We ran HSE06@PBE on rutile tin(IV) oxide [P4₂/mnm] (+3.6% biaxial strain in the (001) plane, other dimensions held) and found that its calculated direct gap E_g,dir is 2.070 eV. Measurements on unstrained SnO2 (P42/mnm) find a band gap of 3.6 eV (bulk). We ran DFT-LDA on rutile germanium oxide [P4₂/mnm] (-0.8% biaxial strain in the (001) plane) and found that its length of lattice vector a is 4.337 Å, its unit cell dimension c is 2.878 Å, its ρ is 6.420 g/cm³, its mean NN distance is 1.870 Å, its shortest center-to-vertex distance in the Ge coordination polyhedron is 1.870 Å and its distance from germanium to the furthest atom in its first coordination sphere is 1.873 Å. Experimentally, unstrained GeO2 (C4 (rutile) type, P42/mnm) has a = 4.4, c = 2.87 Å. Experimentally, unstrained GeO2 (tetragonal, P42/mnm) has a density of 6.239 g/cm³ (298 K). When potassium strontium orthovanadate [Pnma] (-3% biaxial strain in the (100) plane) is calculated with DFT (PBE) (remark: doubtful), the effective mass of electrons is 4.47 m0. When cubic perovskite calcium titanium trioxide is calculated with PBEsol0, the calculated E_g is 4.01 eV. When CaTiO3 (perovskite, Pnma) is measured, the band gap is 3.5 eV (approximate). When Pb₂ScAsS₆ [Fm-3m] is calculated with PET-OMAD-S (machine-learned potential), the formation enthalpy is -0.39 eV/atom. When HfTi3Si4 [P21/m] (P21/m order with 30% unlike pairs) is calculated with MACE-MPA-0 (machine-learned potential), the formation enthalpy is -0.77 eV/atom. We ran DFT (PBE) on Al₈FeLa₂ [P4/mmm] and found that its formation enthalpy is -0.31 eV/atom. We ran DFT (PBE) on TaNbV2N4 [Pm] (+1.5% uniaxial strain along [100]) and found that its electronic density of states near the Fermi level (within about 0.4 eV) is 0.172 states/eV per atom, its energy relative to the unstrained structure is 3.617 meV atom⁻¹ and its uniaxial tensile stress (negative in compression) is 7.938 GPa.